DFT results

r²SCAN predicts that $\mathrm{V_{O}}$-mediated $\mathrm{C_{O}}$ diffusion in θ-alumina (neutral) (remark: r2SCAN's barrier changed by +0.39 eV from the smaller supercell to the larger, so it may not be converged in the cell's size; this method missed its lab check) has a migration barrier (along [0 1 0]) of 3.39 eV.
HSE06 predicts that migration of the cobalt interstitial in zinc-blende boron nitride in F$\bar{4}$3m (+1 charge state, unpaired electrons: 2) has a migration barrier (in all three dimensions) of 1.55 eV.
HSE06 predicts that $\mathrm{V_{Mg}}$-mediated $\mathrm{Ti_{Mg}}$ diffusion in rock-salt magnesium oxide in Fm$\bar{3}$m (neutral) has a migration barrier (in all three dimensions) of 3.06 eV and a top of the highest hop in which the guest moves of 3.06 eV.
RPA+ on HSE06's orbitals gives Pt migration by the interstitial mechanism in Ga2O3 (β-phase, charge 0) (remark: this method missed its lab check) a migration barrier (along [0 1 0]) of 0.92 eV.
r²SCAN predicts that migration of the cobalt interstitial in ordered zinc-blende In$_{0.5}$Ga$_{0.5}$As in P$\bar{4}$m2 (+1 charge state, unpaired electrons: 2) (remark: The search reached its limit of time before it had tried every likely hop, so a lower path is likelier than usual) has a migration barrier (within the (0 0 1) plane) of 0.22 eV and a upper bound on the migration barrier (in all three dimensions) of 0.40 eV.
r²SCAN+rVV10 on a learned potential's paths predicts that magnesium vacancy ($\mathrm{V_{Mg}}$) diffusion in ordered Mg$_{0.5}$Zn$_{0.5}$Se in P$\bar{4}$m2 (ion charge: 2, path: the easiest) has a migration barrier of 0.71 eV.
CCSD(T) embedded in RPA+ gives migration of the magnesium interstitial in 4H-silicon carbide (+2 charge state) (remark: The region's orbitals weren't clearly set apart from the rest in both structures, so the two regions may not be alike; this method missed its lab check) a migration barrier (within the (0 0 1) plane) of 2.68 eV.
RPA+ on HSE06's orbitals gives migration of the beryllium interstitial in zinc-blende ZnSe (+2 charge state) (remark: this method missed its lab check) a migration barrier (in all three dimensions) of 1.13 eV.
RPA+ on HSE06's orbitals predicts that migration of the lithium interstitial in orthorhombic disilicon dinitride oxide (+1 charge state) (remark: this method missed its lab check) has a migration barrier (along [0 0 1]) of 0.18 eV.
HSE06 gives H migration by the interstitial mechanism in AlAs in F-43m (zinc-blende, charge -1) a migration barrier (in all three dimensions) of 1.30 eV.
r²SCAN gives migration of the vanadium interstitial in zinc-blende gallium arsenide (+2 charge state, unpaired electrons: 3) a migration barrier (in all three dimensions) of 1.44 eV.
HSE06 on a learned potential's paths predicts that calcium vacancy ($\mathrm{v_{Ca}}$) diffusion in calcium vanadium oxide CaV$_{4}$O$_{9}$ in P4/n (ion charge: 2, path: the easiest) has a migration barrier of 4.31 eV.
r²SCAN gives migration of the sodium interstitial in bixbyite scandium oxide (+1 charge state) (remark: this method missed its lab check) a migration barrier (in all three dimensions) of 1.57 eV.
r²SCAN predicts that migration of the manganese interstitial in ordered crystalline IGZO in P2/m (+2 charge state, unpaired electrons: 5) (remark: In r2SCAN a form with the displaced host atom further from the guest, or the host further rearranged, lies up to 0.4 eV below the lowest compact form) has a migration barrier (along [0 1 0]) of 0.65 eV and a upper bound on the migration barrier (within the (0 0 1) plane) of 1.03 eV.
r²SCAN on a learned potential's paths predicts that Li migration by the vacancy mechanism in RbLiMo3O10 in Pnma (charge: 1, path: the easiest) has a migration barrier of 1.18 eV.
HSE06 predicts that S migration by the vacancy mechanism in LaAlO3 in R-3c (rhombohedral, on O's site, paired with a vacancy of O, charge +2) has a migration barrier (in all three dimensions) of 1.13 eV and a top of the highest hop in which the guest moves of 1.13 eV.
r²SCAN gives As migration by the vacancy mechanism in GaN (wurtzite, on N's site, paired with a vacancy of N, charge +1) (remark: this method missed its lab check) a migration barrier (in all three dimensions) of 4.38 eV.
RPA+ on HSE06's orbitals predicts that Ru migration by the interstitial mechanism in SrTiO3 (tetragonal, charge +1, unpaired electrons: 1) (remark: The search reached its limit of time before it had tried every likely hop, so a lower path is likelier than usual; The lowest form's or the saddle's largest moves, in the smaller cell and then in HSE06, add up to over 0.8 Å, so HSE06's value is less sure; HSE06's gap at that k-point is only 0.26 eV in one structure, and the RPA is unsure at small gaps; The program warned of gap_may_close and lost_moment; this method missed its lab check) has a migration barrier (in all three dimensions) of 1.93 eV.
HSE06 gives $\mathrm{V_{S}}$-mediated $\mathrm{N_{S}}$ diffusion in bulk 2H-molybdenum disulfide in P6$_{3}$/mmc (-1 charge state, unpaired electrons: 2) a migration barrier (within the (0 0 1) plane) of 2.68 eV and a top of the highest hop in which the guest moves of 2.68 eV.
r²SCAN gives $\mathrm{V_{Ti}}$-mediated $\mathrm{Hf_{Ti}}$ diffusion in anatase titanium dioxide in I4$_{1}$/amd (-4 charge state) (remark: The r2SCAN search in 216 sites also met a path whose top is at only about 2.3 eV) a migration barrier (within the (1 0 -1) plane) of 2.70 eV, a top of the highest hop in which the guest moves of 2.70 eV and a upper bound on the migration barrier (in all three dimensions) of 2.75 eV.
HSE06 gives bromine vacancy ($\mathrm{V_{Br}}$) diffusion in rock-salt potassium bromide (+1 charge state) a migration barrier (one hop, over the shortest distance, 4.67 Å) of 0.65 eV.
CCSD(T) embedded in RPA+ predicts that O migration by the vacancy mechanism in In2O3 (bixbyite, charge +2) (remark: not checked against measurements) has a migration barrier (one hop, over the third shortest distance, 2.96 Å) of 0.55 eV.
r²SCAN gives migration of the molybdenum interstitial in diamond-cubic germanium in Fd$\bar{3}$m (+1 charge state, unpaired electrons: 1) (remark: The search reached its limit of time before it had tried every likely hop, so a lower path is likelier than usual; The program warned of excitonic_instability at the lowest form or on the highest hop, so an electronic state may not be the lowest; If the spin changes on the way, to 3 unpaired electrons, the barrier in r2SCAN could be as low as 0.68 eV; If the spin changes on the way, to 5 unpaired electrons, the barrier in r2SCAN in the smaller cell could be as low as 0.83 eV) a migration barrier (in all three dimensions) of 1.00 eV.
r²SCAN predicts that migration of the antimony interstitial in tetragonal tin monoxide in P4/nmm (+1 charge state) has a migration barrier (within the (0 0 1) plane) of 0.54 eV and a upper bound on the migration barrier (in all three dimensions) of 1.48 eV.